DFT results

1. ilmenite NaSbO3 [R-3]: DFT-r2SCAN energy above the convex hull 0.0 meV/atom, cohesive energy (E_coh) 4.22 eV per atom, crystal density 4.94 g cm⁻³, SOC-corrected formation energy -1.781 eV per atom [measured: density = 4.95 g/cm³ (brizziite, calculated from X-ray cell)]